Simulation summary

P_Mo at the (103)[010] symmetric tilt grain boundary in C11b MoSi₂, one solute per 0.99 nm² of boundary area | RPBE (remark: not checked against measurements) | segregation energy from a substitutional site in bulk MoSi2 (negative if bound) (most stable site) -1.34 eV